Simulation summary

A surface Zr atom (bonded to 6 O, and to C of the adsorbate; 1.6 Å below the adsorbate-free surface's top heavy atom) beside the adsorbed product of the step OH* + aniline → NHPh* + H2O on hydroxylated m-ZrO<sub>2</sub>(-111) at a bridging OH coverage of 4.5 nm⁻² (coverage = 0.75/nm2) was studied in r2SCAN on r2SCAN+rVV10 geometries (remark: the product may have lower forms), where its Bader atomic charge q(Zr) in the electronic ground state equals 2.62 e and its Bader charge on Zr in the core-hole state, including the charge of the hole equals 2.65 e.